Calculated properties

Calculations on a N–Ta defect pair (N$_{\mathrm{O}}$–Ta$_{\mathrm{Zr}}$) in monoclinic zirconia [P2$_1$/c, #14] (charge -1, at a 4-fold site of O, C1 symmetry, atom: the defect's N, with 1 Ta, 3 Zr and 1 O as neighbours) with r2SCAN yield an on-site IFC along the stiffest principal axis (rest of the lattice fixed) of 21.1 eV/Å², an on-site force constant along the intermediate principal axis (all other atoms fixed) of 14.5 eV/Å² and an on-site IFC (softest axis, other atoms fixed) of 11.7 eV/Å².
With LAK on r2SCAN geometries, we obtain for an O atom (bonded to 3 In and 1 Zn; 3.84 Å from the defect) at an O vacancy holding one H (charge -1; as H on metal; the missing O was bonded to 4 In; nearest metals In at 1.9 Å, In at 2.0 Å, In at 2.3 Å, In at 2.9 Å and Zn at 3.7 Å) in amorphous In-Zn oxide (In:Zn = 5:1) (remark: such values missed their lab check; a learned potential made the glass; it may ionize in a larger cell; metals trap two of the electrons, and in HSE06 such forms are almost never as stable as charge +1) a ¹⁷O quadrupole coupling constant (C_Q) of -1.39 MHz.
With DD-PBE0, we obtain for V_O in amorphous In-Sc-O (In:Sc = 5:1 at. ratio) (site-averaged) (remark: a learned potential made the glass; leaves out levels buried in the valence band, so may be too shallow) an occupied KS defect level relative to the CBM, charge state 0 of -1.78 eV.
Calculations on cyclo[C(O)CH$_2$CH$_2$CHCHCH$_2$CH$_2$CH]* → cyclo[C(O)CH$_2$CH$_2$CCHCH$_2$CH$_2$CH]* + H* on Pt(111) with rev-vdW-DF2 yield a C-H bond length in the transition state (breaking bond) of 1.57 Å, a magnitude of the TS imaginary frequency with the slab atoms held fixed of 761 cm^-1, a total net Bader charge of the adsorbed species in the TS geometry of -0.05 e and a ΔE$_{ZPE}$‡ for the forward reaction of -0.15 eV.
Calculations on the B-O hydrolysis step in the dissolution of borosilicate glass by liquid water (cluster model B(OH)$_2$-OSi(OH)$_3$) (associative pathway in pure water, 6 extra explicit H2O) with r2SCAN-D4/SMD//B3LYP-D4 (remark: this method missed its lab check) yield an overall free-energy barrier ΔG‡ (25 °C, largest climb from the reactants or any earlier minimum) of 33.8 kJ mol⁻¹ and a common logarithm of the transition-state theory (TST) rate per bond per second in pure water at 25 °C of 6.9.
With harmonic transition-state theory on rev-vdW-DF2, we obtain for the dissociation of adsorbed IrF$_5$ into adsorbed IrF$_4$ and F on Ir(100) (remark: this method missed its lab check on barriers) a log10(k$_1$/s⁻¹), forward step, T = 200 °C of 8.5, a log10(k$_1$/s⁻¹), forward step, T = 300 °C of 9.3, a log10(k$_1$/s⁻¹), forward step, T = 400 °C of 9.9 and a log10 of the reverse reaction rate per site in s⁻¹ at unit coverages and 300 °C of 5.5.
Calculations on CH$_4$ on clean Ni(100) (molecularly adsorbed at 1.04 per nm²) with r2SCAN+rVV10 yield a shortest bond from adsorbate H to surface Ni of 1.99 Å and a largest Δd(C-H) on adsorption of 0.024 Å.
With rev-vdW-DF2, we obtain for TiN(100) with Sb in place of one Ti atom 0.2 Å below the surface (optimized geometry has Sb off its nominal site) (remark: this method missed its lab check on pure metals) an E$_{form}$(Sb_Ti) with respect to SbH$_3$(g) − 3/2 H$_2$(g) and solid Ti of 2.86 eV and an E$_{segr}$ from a like site at 4.2 Å depth to this site (negative if exothermic) of -3.88 eV.
Calculations on an O vacancy near an interface of the HfO$_2$/SiO$_2$/Si(110) stack (0.9 Å into the amorphous HfO2 from interface 2, the first interface of SiO2 with HfO2, total charge +1, reaction: H in the O vacancy → the vacancy + H on a nearby anion) with HSE06 (remark: one path at one site in one model; the products have a lower arrangement; not checked against measurements) yield an activation energy for the reverse reaction, E$_a$,r of 1.37 eV and a reaction energy (negative = exothermic) of 1.76 eV.
Calculations on Cd replacing Sn (Cd$_{\mathrm{Sn}}$) in rutile tin dioxide [P4$_2$/mnm, #136] (charge 0, spin 1, about D2h symmetry, nucleus: Cd with 6 O at 2.12 to 2.15 Å, part of the defect, 2.15 Å from the atom with the most spin) with DD-PBE0 on HSE06 geometries (remark: the isotropic part lacks core polarization) yield a Fermi contact coupling constant of ¹¹¹Cd of 464 MHz and a ¹¹¹Cd dipolar hyperfine constant A$_{dip}$ (A∥ = A$_{iso}$ + 2A_dip) of 7.31 MHz.
With RPBE on rescaled r2SCAN geometries, we obtain for a self-supporting film (orientation (110), thickness 0.73 nm) of tetragonal ditantalum silicide [I4/mcm, #140] (7 atomic layers thick, terminated on each side by Ta 0.75 Å above the next Si plane before relaxation, current in the [001] direction at 300 K) (remark: not checked against measurements) a Sharvin conductance per unit width with E$_F$ shifted by -0.2 eV of 5.12 G₀/nm, a Sharvin conductance per unit width with E$_F$ shifted by -0.1 eV of 5.42 G₀/nm, a Sharvin conductance per unit width with E$_F$ shifted by +0.1 eV of 6.44 G₀/nm and a Sharvin conductance per unit width with E$_F$ shifted by +0.2 eV of 5.99 G₀/nm.
With r2SCAN ΔSCF on HSE06 geometries, we obtain for an O atom (bonded to 3 Al at 1.77 to 1.80 Å; 2.5 Å from the defect's centre; 3.7 Å into the amorphous Al2O3 from the interface) at interstitial O (charge -2; 2.8 Å into the amorphous Al2O3 from the interface) in a stack of amorphous Al2O3 on amorphous InGa3Zn2O8 (remark: atoms' shifts narrowly missed their lab check; one small model of the interface; includes a wider rearrangement of the stack) a ΔE$_B$(O 1s) relative to the same atom in the defect-free system of -0.96 eV.
With DLPNO-CCSD(T)/CBS//B3LYP-D4 plus ωB97M-V/SMD solvation, we obtain for the reaction Si(SiH$_3$)(OH)$_2$-SiH$_3$ + H2O (Si-Si cleavage, aqueous, Si cluster model) (associative path, 1 extra explicit water, pure water) (remark: this method missed its lab check) a G(reactant complex) − G(separated reactants) at 25 °C of 14.4 kJ mol⁻¹, a relative Gibbs free energy of TS1 (Si-O bond forming and 2 H transfers, 25 °C, separated reactants set to zero) of 124.0 kJ mol⁻¹, a Gibbs free energy of the intermediate (adduct) relative to the separated reactants at 25 °C of 106.6 kJ mol⁻¹, a Gibbs energy ΔG of the second TS (silicon–silicon bond cleavage and hydrogen transfer) relative to the separate reactants at 25 °C of 126.3 kJ mol⁻¹ and a G(product complex) − G(separated reactants) at 25 °C of -90.2 kJ mol⁻¹.
With DD-PBE0 on HSE06 geometries, we obtain for a La–Cu defect pair (La$_{\mathrm{Hf}}$–Cu$_{\mathrm{i}}$) in m-hafnium oxide (charge -1, spin 1/2, about C1 symmetry, nucleus: Hf with 7 O at 2.10 to 2.26 Å and 1 Cu at 2.69 Å, 2.69 Å from the atom with the most spin) (remark: this charge is never the stable one) a site spin magnetisation (Voronoi-cell integration) of 0.105 electrons.
With HISS, we obtain for hydrogen interstitial near the heterointerface of an amorphous Al$_2$O$_3$ film on amorphous Si$_3$N$_4$ (depth of 1.1 Å in amorphous Si$_3$N$_4$ from interface 2, 1 O neighbor(s) in charge state +1, 1 Al and 1 Si neighbor(s) in charge state -1) (remark: one site in one model; its depth differs with its charge; the same calculation in HSE06 missed its lab check) an E$_t$ − E$_v$ (+1/-1), a-Si$_3$N$_4$ of 2.27 eV.
With r2SCAN molecular dynamics, we obtain for the recoil ejection of CuH from the surface of pristine Cu(111) after an uptake of 4.6 H atoms nm⁻² (outward-normal kick to the whole CuH group incl. shared ligands, 9 Cu-Cu, 1 Cu-H and 2 H-Cu bonds to the surface, Cu 0.91 Å below the highest atom, 0.66 nm² cell, 0 K, single trajectory at 5.276 eV recoil) a peak force opposing CuH ejection of 2.28 eV/Å, a height gain of the CuH at peak restoring force of 1.93 Å, an emission angle θ with respect to the surface normal as the CuH comes clear of 10 °, a translational kinetic energy of CuH parallel to the surface at the moment of escape of 0.01 eV, a kinetic part of the CuH rovibrational energy at escape of 0.16 eV and an E$_{kin}$ of the slab at the instant the ejected CuH clears the surface of 0.31 eV.
With DD-PBE0 on HSE06 geometries, we obtain for Na on Al's site in wurtzite AlN [P63mc] (charge +2, spin 1, about C3v symmetry, nucleus: Al with 4 N at 1.86 to 1.89 Å, 1.89 Å from the atom with the most spin, mean of 6 alike) (remark: the ground state is unsure; may be spin-contaminated) a ²⁷Al C$_Q$ of 4.77 MHz and a site spin magnetisation (Voronoi-cell integration) of -0.002 electrons.
With HSE06-D3(BJ)//r2SCAN+rVV10 with a CCSD(T) cluster correction, we obtain for the etch step (*O)3SiF + HCl(g) + H2O(g) → (*O)2SiClF + *OH + H2O(g) (HCl breaking the Si-O back bond, with H2O as the proton's relay) on amorphous SiO$_2$ slab terminated with OH at an areal density of 4.1 nm⁻² (reacting Si: initial d(Si-F) = 1.58 Å, d(Si-O) = 1.60, 1.61, 1.63 Å, 1.63 Å bond broken, 1.45 nm² supercell) (remark: r2SCAN+rVV10 missed its lab check on barriers; a lower path may exist; one patch of a glass that a learned potential made; one site of one small amorphous model; the reference surface relaxed to a lower form; the surface is metastable, as it has a lower form) a ΔE$_{TS}$ vs. isolated reactants of 0.41 eV.
Calculations on a neutral As atom on P's site in clean mixed-dimer GaP(001)-(2×4) surface (2.36 nm² simulation cell) with r2SCAN+rVV10 (remark: this method missed its lab check) yield an E$_{seg}$ (layer 7 → layer 1), negative if favorable of -0.33 eV, a segregation energy from the seventh atomic layer to the third atomic layer (negative if favourable) of -0.15 eV and a segregation energy L7 → L5 (negative = favourable) of -0.06 eV.
With HISS, we obtain for Al$_2$SiO$_5$/GaN(0001) interface with a nearby oxygen vacancy (0.8 Å into the amorphous Al2SiO5 from interface 1, the Ga face, (0001), of GaN against Al2SiO5, total charge +2, reaction: H in the O vacancy + H on a nearby anion → the vacancy + H2) (remark: one path at one site in one model; not checked against measurements) an activation energy for the reverse reaction, E$_a$,r of 0.59 eV.
Calculations on the gas-phase reaction MoCp2 + Si(OH)(CH3)(OSiH3)2 → MoH(OSi(CH3)(OSiH3)2)Cp2 (second reactant: a molecular model of a silanol beside a methyl; surface modeled: a low-k organosilicate) with PBE0-D3(BJ)//ωB97X-D3(BJ) (remark: not checked against measurements) yield an activation enthalpy at 298 K relative to the separated reactants on the triplet surface of 75.5 kJ mol⁻¹.
Calculations on carbon trapped by the nitrogen vacancy in tetragonal Ta$_4$N$_3$ (tantalum nitride) [I4/mmm, #139] (lowest in energy of the symmetry-distinct N sites, C–Ta coordination number 6) with r2SCAN yield a C Bader charge of -2.05 e and a V$_{Bader}$(C) of 10.5 Å3.
With rev-vdW-DF2, we obtain for the band of the antisymmetric Rh-C stretch of C bonded to O and three Rh (mixed with the skeletal bend at C bonded to O and three Rh; skeletal bend at Rh bonded to C and 9 Rh; 2 modes per cell) at the reacting site after the step CoCp(CO)2 → Co(C5H5)(CO)* + CO* on Rh(111) with no preadsorbed species (slab model with a cell area of 1.0 nm²) (remark: not checked against measurements; the product may have lower forms) an IR intensity per cell with the field normal to the surface of 0.0 km/mol.
Calculations on a freestanding (001)-oriented monoclinic ZrO$_2$ (P21/c) thin film with a thickness of 6 cation layers (1 Ti (on Zr) per 54 Å² 2×1 cell, clean faces, dopants in the first cation layer) with LDA on r2SCAN+rVV10 geometries (remark: the same calculation in r2SCAN+rVV10 missed its lab check) yield a segregation energy ΔE$_{seg}$ with respect to the slab's middle layers (negative values favour segregation) of -0.898 eV per Ti.